Compound; Symmetry; Case; Theory; Remark; Result
CdPb4STe4; R-3m; +1.6% biaxial strain parallel to (0001), zero out-of-plane strain; GW (G0W0@r²SCAN); -; calculated minimum vertical band gap 1.042 eV
Pt3Hf5; P-4m2; under uniaxial strain of +3% in the [001] direction, other dimensions fixed; optPBE-vdW; -; "electronic DOS in a window of about ±0.2 eV centered on the Fermi energy 0.766 states/eV per atom; total energy per atom referenced to zero strain 15.68 meV/atom; uniaxial stress (+ tensile, − compressive) 8.321 GPa"
Zn2Hg2CdSe5; R3m; +2.4% (0001) biaxial strain; Stillinger-Weber (force field); without LO-TO splitting; highest-frequency Γ mode without LO–TO splitting 308 cm⁻¹
Ir5Ru3; P4/mmm; -; SevenNet-l3i5 (machine-learned potential); -; "G_VRH 124.8 GPa; polycrystalline Young's modulus (Hill) 333.8 GPa; C11 536.5 GPa; C12 207.0 GPa; C13 288.2 GPa; C33 437.2 GPa"
AlHg2CuSe4; I-4; using the CuHg2AlS4 cell parameters; DFT (r2SCAN); -; "mean nearest-neighbour (NN) spacing 2.355 Å; average nearest-neighbor distance at the 4-coordinate Se site 2.427 Å"
Al8NiTi2; P4/mmm; -; hybrid DFT (HSE06); -; K0 117 GPa
Pb4SSe2Te; R3m; at 2 GPa; DFT (PBEsol); -; lowest zone-center optical phonon frequency (negative if imaginary) 41.45 cm⁻¹
La3RuZn2; P4/mmm; -2.4% biaxial strain in the (001) plane, other dimensions held; MACE-MPA-0 (machine-learned potential); without LO-TO splitting; highest-frequency Γ mode without LO–TO splitting 121 cm⁻¹